Compound & Space group & System & Theory & Remark & Result \\
\hline
hexagonal NbSe₄V & No. 187 & neutral v_Nb defect, supercell size: 24 atoms, reference: pure elements & PET-OMat-S (machine-learned potential) & doubtful: it includes the strain energy of another functional's geometry & formation energy 4.05 eV \\
alpha′-Ag₃In & No. 221 & Zn_In defect, sublattice concentration 1/8 & LDA & doubtful: it includes the strain energy of another functional's geometry & energy of substitution 0.04 eV \\